DFT results

When ZrNb2B4 [Immm] is calculated with DFT (r2SCAN), the atomic volume is 10.9 Å^3/atom.

When barium aluminum silicide (Ba4Al3Si5) [P-6m2] is calculated with DFT (r2SCAN), the shortest Al–Si bond length is 2.47 angstrom, the dNN(Si–Si) is 2.47 angstrom, the shortest Ba–Si bond length is 3.48 angstrom and the shortest Ba–Al bond length is 3.58 angstrom.

We ran r2SCAN+U shifted to the HSE06 gap on W2(PO4)3 [P21/c] and found that its calculated excess of the optical onset over the energy gap is 0.06 eV, its direct absorption onset at α = 10 μm⁻¹ is 3.91 eV, its direct absorption coefficient at 589 nm is 2.0 per μm and its theoretical maximum power conversion efficiency of a 0.5 μm thick solar cell from direct absorption is 24.5 %.

We ran DFT (r2SCAN) on CaTi2Al20 [Fd-3m] and found that its unscreened Drude plasma frequency ħω_p is 2.95 eV, its lowest plasmon energy is 15.78 eV, its −Re(ε)/Im(ε) at a wavelength of 633 nm is 0.56, its percentage of solar radiation absorbed by an opaque slab is 26 %, its luminous transmittance T_lum for a 10 nm thin film is 12 % and its ⟨ε2^inter⟩ (800–2500 nm) is 94.

When strontium zinc gallium silicide (Sr2Zn4Ga3Si) [P-4m2] is calculated with DFT (r2SCAN), the L* is 77, the color coordinate a* is -4, the b* (CIELAB color) is -1 and the chroma in the CIE L*a*b* colour space is 4.

When chromium plutonium nitride (Cr2Pu3N6) [I4/mmm] is calculated with DFT (r2SCAN), the DOS at EF with SOC is 0.46 per eV per atom.

When intermetallic LaZr2Ni9 [R-3m] is calculated with DFT (r2SCAN), the dNN(Ni–Ni) is 2.38 angstrom, the shortest Zr–Ni bond length is 2.77 angstrom and the shortest La–Ni bond length is 2.83 angstrom.

When intermetallic MnPd4Sn [C2/m] is calculated with DFT (r2SCAN), the average Bader volume per Mn atom is 11.3 Å³, the average Bader volume per Pd atom is 16.8 Å³ and the average Bader volume per Sn atom is 15.8 Å³.

We ran DFT (r2SCAN) on intermetallic TaPt3Cu [C2/c] and found that its worst-axis resistivity scaling figure of merit ρ0 × λ is 24.7 ×10⁻¹⁶ Ω m².

When intermetallic MoMnRh6 [P4/mmm] is calculated with DFT (r2SCAN), the elastic modulus c11 is 477 GPa, the elastic modulus c12 is 95.8 GPa, the elastic modulus c13 is 185 GPa, the elastic modulus c33 is 410 GPa, the elastic modulus c44 is 191 GPa and the elastic modulus c66 is 100 GPa.

We ran DFT (r2SCAN) on Nb6FeCo [Pm-3] (remark: metallic, and in good metals electrons carry most of the heat) and found that its B/G is 2.31, its longitudinal speed of sound is 5.78 km/s, its shear sound velocity is 3.03 km/s, its average elastic wave velocity vm is 3.39 km/s, its ΘD is 396 K and its minimal lattice thermal conductivity (k_min) is 1.0 W/(m·K).

We ran r2SCAN+rVV10 on intermetallic BaCaNiZn [R3m] and found that its 5p orbital population per Ba atom (occupied states) is 6.0, its mean energy of the filled barium 5p states measured from the Fermi level is -14.24 eV, its 3d orbital population per Ni atom (occupied states) is 9.2, its mean energy of the filled nickel 3d states measured from the Fermi level is -1.61 eV, its 3d orbital population per Zn atom (occupied states) is 10 and its mean energy of the filled zinc 3d states measured from the Fermi level is -7.45 eV.